Calculated properties

InGa₃BP₅ (R3m), -2.25% equibiaxial strain in (11-20), other strain components zero
functional: GGA-PBEsol
energy relative to the unstrained cell: 14.33 meV/atom
mean in-plane stress, positive in tension: -5.460 GPa

Ba2MgS2Br2 (I4/mmm), +3.6% biaxial strain in the (001) plane
functional: DFT-LDA
energy relative to the unstrained cell: 18.84 meV/atom
mean in-plane stress, positive in tension: 2.923 GPa

YBO₂Se (Cmc2₁), uniaxial [010] strain of +2.4%, laterally clamped
functional: MACE-MPA-0+D3(BJ) (machine-learned potential)
energy relative to the unstrained cell: 1.533 meV/atom
uniaxial stress, positive in tension: 1.036 GPa

samarium cobalt phosphide SmCo₂P₂ (I4/mmm), uniaxial [001] strain of +1.6%, laterally clamped
functional: SevenNet-0 (machine-learned potential)
energy relative to the unstrained cell: 1.521 meV/atom
uniaxial stress, positive in tension: 2.012 GPa

AlIn2GaP3Sb (Pm), -0.8% biaxial strain in the (001) plane
functional: GGA-PBEsol
energy relative to the unstrained cell: 1.483 meV/atom
mean in-plane stress, positive in tension: -1.165 GPa

FePd₇ intermetallic (Fm-3m), +1.5% (110) biaxial strain
functional: MEAM (force field)
energy relative to the unstrained cell: 4.972 meV/atom
mean in-plane stress, positive in tension: 3.640 GPa

LuAu2 (P6/mmm), +3.6% uniaxial strain along [0001]
functional: r²SCAN
remark: doubtful
energy relative to the unstrained cell: 7.944 meV/atom

wurtzite zinc polonide, +3% equibiaxial strain in (0001), other strain components zero
functional: r2SCAN+SOC
energy relative to the unstrained cell: 15.30 meV/atom
mean in-plane stress, positive in tension: 2.368 GPa

In2SbAs (P-4m2), -0.5% uniaxial strain along [110]
functional: GGA-PBEsol
energy relative to the unstrained cell: 0.062 meV/atom
uniaxial stress, positive in tension: -0.155 GPa

L12 TiPd₃, -1.2% (111) biaxial strain
functional: r²SCAN
energy relative to the unstrained cell: 5.466 meV/atom
mean in-plane stress, positive in tension: -5.121 GPa

AlGa4NP4 (P1), -2.4% biaxial strain in the (001) plane
functional: PET-OMAD-S (machine-learned potential)
energy relative to the unstrained cell: 11.35 meV/atom
mean in-plane stress, positive in tension: -4.304 GPa

In2HfBr2I4 (C2/m), -1.5% biaxial strain in the (100) plane
functional: MACE-MPA-0 (machine-learned potential)
energy relative to the unstrained cell: 1.103 meV/atom
mean in-plane stress, positive in tension: -0.288 GPa

niobium arsenide (I4₁md), [110] axis strained uniaxially by -0.75%
functional: BEEF-vdW
energy relative to the unstrained cell: 0.934 meV/atom
uniaxial stress, positive in tension: -2.210 GPa

In8Al2P8BiSb (Pm), +2% biaxial strain in the (010) plane, other dimensions held
functional: GGA-PBEsol
energy relative to the unstrained cell: 9.070 meV/atom
mean in-plane stress, positive in tension: 2.675 GPa

BaIn2O4 (P21/m), +1.6% biaxial strain in the (100) plane, other dimensions held
functional: r²SCAN
energy relative to the unstrained cell: 5.424 meV/atom
mean in-plane stress, positive in tension: 3.693 GPa

In3AuAl3Ge2 (P-62m), -1.2% biaxial strain in the (10-10) plane
functional: HSE
energy relative to the unstrained cell: 1.486 meV/atom
mean in-plane stress, positive in tension: -0.974 GPa

LaAg2O4 (I41/a), +1.5% biaxial strain in the (001) plane, other dimensions held
functional: SG4
energy relative to the unstrained cell: 4.217 meV/atom
mean in-plane stress, positive in tension: 3.636 GPa

Mn₆SiGeC₂ (I-42m), +3% (001) biaxial strain
functional: SevenNet-l3i5 (machine-learned potential)
energy relative to the unstrained cell: 25.13 meV/atom
mean in-plane stress, positive in tension: 11.49 GPa

Hf4Al3 (P6/mmm), +3% biaxial strain in the (0001) plane
functional: PET-OMat-S (machine-learned potential)
energy relative to the unstrained cell: 19.90 meV/atom
mean in-plane stress, positive in tension: 5.583 GPa

indium gallium aluminum arsenide In₃Ga₄AlAs₈ (Pm), -1% (010) biaxial strain
functional: DFT-LDA
energy relative to the unstrained cell: 2.017 meV/atom
mean in-plane stress, positive in tension: -1.319 GPa

Sr₄Zn intermetallic (I4/mmm), +2.4% (100) biaxial strain
functional: PET-OMAD-S (machine-learned potential)
energy relative to the unstrained cell: 5.462 meV/atom
mean in-plane stress, positive in tension: 0.840 GPa

Bi2Te3O10 (C2/c), -2.25% biaxial strain in the (001) plane, other dimensions held
functional: MACE-MPA-0 (machine-learned potential)
remark: doubtful: it relaxed to a cell whose proportions differ from the given one's by over 8%
energy relative to the unstrained cell: 3.598 meV/atom
mean in-plane stress, positive in tension: -1.597 GPa

L12 TiPt₃ (Pm-3m), uniaxial [001] strain of +1%, laterally clamped
functional: rMS-RPBEl
energy relative to the unstrained cell: 1.672 meV/atom
uniaxial stress, positive in tension: 3.741 GPa

magnesium zinc telluride MgZnTe₂ (Pmn2₁), [100] axis strained uniaxially by +2%
functional: GGA-PBEsol
energy relative to the unstrained cell: 1.586 meV/atom
uniaxial stress, positive in tension: 0.918 GPa

CdZnS2 (P3m1), +2% biaxial strain in the (0001) plane
functional: Stillinger-Weber (force field)
energy relative to the unstrained cell: 8.381 meV/atom
mean in-plane stress, positive in tension: 2.952 GPa

bismuth tribromide (P2₁/c), uniaxial [010] strain of +1%, laterally clamped
functional: rev-vdW-DF2
energy relative to the unstrained cell: 0.130 meV/atom
uniaxial stress, positive in tension: 0.218 GPa

baddeleyite (zirconium oxide), [001] axis strained uniaxially by -1.5%
functional: rigid-ion Morse (force field)
energy relative to the unstrained cell: 1.639 meV/atom
uniaxial stress, positive in tension: -3.038 GPa

Sc2Te3 (Fddd), +1.2% shear strain between [100] and [001]
functional: PET-OMAD-S (machine-learned potential)
energy relative to the unstrained cell: 0.385 meV/atom
shear stress: 0.365 GPa

barium bismuth bromide Ba₂BiBr (R-3m), -1% (0001) biaxial strain
functional: GGA-PBEsol
energy relative to the unstrained cell: 0.994 meV/atom
mean in-plane stress, positive in tension: -0.367 GPa

Rb2AgTlF6 (C2/m), +1% uniaxial strain along [100]
functional: PET-OMAD-S (machine-learned potential)
energy relative to the unstrained cell: 0.149 meV/atom
uniaxial stress, positive in tension: 0.260 GPa

lead cadmium selenide PbCd₄Se₅ (Imm2), uniaxial [001] strain of -4.5%, laterally clamped
functional: GGA-PBEsol
energy relative to the unstrained cell: 11.03 meV/atom
uniaxial stress, positive in tension: -2.417 GPa

Rb₂Si₂Se₅ (C2/c), -3.6% (001) biaxial strain
functional: GGA-PBEsol
energy relative to the unstrained cell: 5.050 meV/atom
mean in-plane stress, positive in tension: -0.782 GPa